DFT results

* first reaction intermediate formed when H3PO4 breaks the Ga-P bond of Ga(OH)2(H2O)-PH2 (a model cluster for GaP) in water, 1 further explicit water, etchant at 1 mol/L, a path on which the metal first binds the new group; at this point: with the bond whole and a new group other than water on the metal: ωB97M-V/SMD//B3LYP-D4 bond order (Wiberg) of the Ga–P linkage to the departing fragment 1, intrinsic atomic orbital partial charge on the central gallium atom 1.11 e, IAO charge on the leaving P -0.17 e
* Int2 (Ga(OH)2(H2O)-PH2 + HF, Ga–P cleavage, GaP cluster model, aq.), 1 further explicit water, etchant at 1 mol/L, a path on which the metal first binds the new group; at this point: with the bond whole and a new group other than water on the metal: ωB97M-V/SMD//B3LYP-D4 bond order (Wiberg) of the Ga–P linkage to the departing fragment 0.48, IAO charge on the leaving P 0.25 e, Ga-F Wiberg bond order (new bond) 0.52